TlGaPAs in Pmm2, -1.5% biaxial strain in the (001) plane by PBEsol -> maximum first-shell Tl–neighbour separation r_max 2.643 Å, out-of-plane strain normal to (001) 1.515 %
Tl3AsSe2S in Cm, +0.8% uniaxial strain along [001] by PBE -> maximum first-shell Tl–neighbour separation r_max 3.522 Å, avg. transverse strain ε_T -0.273 %
TlTi5Se8 in C2/m, at 1 GPa by PBE -> maximum first-shell Tl–neighbour separation r_max 3.555 Å, volumetric strain -1.854 %
Tl6VNbO8 in Amm2, -1.6% biaxial strain in the (001) plane by PBE -> maximum first-shell Tl–neighbour separation r_max 2.912 Å, out-of-plane strain normal to (001) 2.193 %
hexagonal close-packed Tl, (0001)-plane biaxial strain: +1%, cell clamped out of plane by PBE -> maximum first-shell Tl–neighbour separation r_max 3.653 Å
TlGaSeTe in Fmmm by PBE -> maximum first-shell Tl–neighbour separation r_max 3.588 Å
Tl3AsSe3 in R3m, at 3 GPa by r2SCAN (remark: doubtful) -> maximum first-shell Tl–neighbour separation r_max 3.934 Å